DFT results

| crystal | space group | theory | result |
|---|---|---|---|
| Ti₂Ag₃ | P4/nmm | DFT (r2SCAN) | interband ε2 (3 eV) 12; interband ε2 (5 eV) 9.6 |
| Nb3MoGa | Imma | DFT (r2SCAN) | interband ε2 (0.5 eV) 79; interband ε2 (0.75 eV) 71; interband ε2 (1 eV) 51; interband ε2 (1.25 eV) 46; interband ε2 (1.5 eV) 44; interband ε2 (2 eV) 38 |
| BaPdCuAl5 | Imm2 | DFT (r2SCAN) | interband ε2 (0.5 eV) 34; interband ε2 (0.75 eV) 34; interband ε2 (1 eV) 23; interband ε2 (1.25 eV) 28; interband ε2 (1.5 eV) 22; interband ε2 (2 eV) 26 |
| SrRu₂IrGa₄ | R-3m | DFT (r2SCAN) | interband ε2 (0.5 eV) 31; interband ε2 (0.75 eV) 34; interband ε2 (1 eV) 22; interband ε2 (1.25 eV) 22; interband ε2 (1.5 eV) 23; interband ε2 (2 eV) 13 |
| LaCoGa4 | Cmcm | DFT (r2SCAN) | interband ε2 (0.5 eV) 58; interband ε2 (0.75 eV) 51; interband ε2 (1 eV) 42; interband ε2 (1.25 eV) 34; interband ε2 (1.5 eV) 30; interband ε2 (2 eV) 29 |
| NdMn₂Si₂ | I4/mmm | DFT (r2SCAN) | interband ε2 (0.5 eV) 19; interband ε2 (0.75 eV) 23; interband ε2 (1 eV) 19; interband ε2 (1.25 eV) 20; interband ε2 (1.5 eV) 18; interband ε2 (2 eV) 17 |
| La₂Cu₅Ga₃ | Ibam | DFT (r2SCAN) | interband ε2 (3 eV) 8.4; interband ε2 (5 eV) 7.8 |
| La₈P₃Te₄Se | R-3m | r2SCAN+rVV10 | interband ε2 (0.5 eV) 30; interband ε2 (0.75 eV) 12; interband ε2 (1 eV) 14; interband ε2 (1.25 eV) 5.1; interband ε2 (1.5 eV) 2.5; interband ε2 (2 eV) 1.6 |
| Y₃Bi₂Te | Immm | r2SCAN+rVV10 | interband ε2 (3 eV) 11; interband ε2 (5 eV) 9.3 |
| LaMg2Ga2 | P4/mmm | DFT (r2SCAN) | interband ε2 (0.5 eV) 52; interband ε2 (0.75 eV) 34; interband ε2 (1 eV) 22; interband ε2 (1.25 eV) 34; interband ε2 (1.5 eV) 27; interband ε2 (2 eV) 13 |
| SrCoN | P42/mmc | DFT (r2SCAN) | interband ε2 (0.5 eV) 5.7; interband ε2 (0.75 eV) 7.7; interband ε2 (1 eV) 14; interband ε2 (1.25 eV) 9.6; interband ε2 (1.5 eV) 5.5; interband ε2 (2 eV) 13 |
| La₄As₂N₂Se | C2/m | r2SCAN+rVV10 | interband ε2 (0.5 eV) 0.79; interband ε2 (0.75 eV) 1.7; interband ε2 (1 eV) 1.7; interband ε2 (1.25 eV) 1.8; interband ε2 (1.5 eV) 1.6; interband ε2 (2 eV) 2.7 |
| MgNi₄Au | F-43m | DFT (r2SCAN) | interband ε2 (3 eV) 13; interband ε2 (5 eV) 3.9 |
| Hf4Al2CN | P-3m1 | DFT (r2SCAN) | interband ε2 (0.5 eV) 32; interband ε2 (0.75 eV) 24; interband ε2 (1 eV) 21; interband ε2 (1.25 eV) 19; interband ε2 (1.5 eV) 21; interband ε2 (2 eV) 15 |
| La₃IrPt | C2/m | DFT (r2SCAN) | interband ε2 (0.5 eV) 55; interband ε2 (0.75 eV) 40; interband ε2 (1 eV) 37; interband ε2 (1.25 eV) 25; interband ε2 (1.5 eV) 19; interband ε2 (2 eV) 11 |
| CaMg₁₁Pd | C2/m | DFT (r2SCAN) | interband ε2 (0.5 eV) 131; interband ε2 (0.75 eV) 63; interband ε2 (1 eV) 38; interband ε2 (1.25 eV) 27; interband ε2 (1.5 eV) 21; interband ε2 (2 eV) 13 |